Computed values

rev-vdW-DF2 predicts that hafnium incorporated on the lanthanum sublattice in LaPd₄Al in Cmmm (1 out of 6) (remark: doubtful: it includes the strain energy of another functional's geometry) has a substitution energy of 1.69 eV.
HSE gives the (10-10) surface of BaTiBi3 in P63/mmc (6.5 Å film) an average DOS within approximately ±0.2 eV of the Fermi level of 0.845 states/eV per atom.
GGA-PBEsol predicts that a (100)-oriented film of Hf₂Te (ca. 8 Å thick, outermost hafnium exchanged for titanium) has a magnetic moment per atom of 0.11 Bohr magnetons per atom.
HSE gives perovskite SrHfS3 in Pnma a V/N of 23.3 Å³/atom.
HSE predicts that a (001)-oriented YPdGa surface in Pnma (15.0 Å thick film) (remark: doubtful: it includes the strain energy of another functional's geometry) has a specific surface energy of 1.54 J m-2.
GAM predicts that Nb substituting for Ti in ZrTi2N in Cmmm (1 in 18) (remark: doubtful: it includes the strain energy of another functional's geometry) has a substitution energy of 0.40 eV.
r²SCAN gives rubidium incorporated on the potassium sublattice (12-fold site) in Ruddlesden-Popper K₃Zn₂F₇ (1 out of 6) a substitution energy of 0.10 eV.
GGA-PBEsol predicts that a (010)-oriented LaAu₆ surface in C2/c (7.8 Å thick film) has an electron work function of 4.02 eV.
GGA-PBEsol predicts that a neutral Ni-on-Ta antisite in TaCo2Ni in P4/mmm (32-atom cell, from the pure elements) has an E_form of 2.33 eV.
GGA-PBEsol predicts that Sr₂Ag₄BiSb₃ in P4̄m2 has an average DOS within approximately ±0.4 eV of the Fermi level of 0.260 states/eV per atom.
GGA-PBEsol gives Te substituting for S (site 3 of 3) in Ba3Ti2S7 in I4/mmm (1 in 14) an average DOS within approximately ±0.4 eV of the Fermi level of 0.205 states/eV per atom.
GGA-PBEsol predicts that cadmium incorporated on the aluminum sublattice (site 1 of 4) in InAl₄P₂As₃ in Imm2 (1 out of 12) has a computed largest energy gap near the Fermi level of 1.103 eV and a computed energy of the lowest unoccupied state relative to the highest occupied state of 0.000 eV.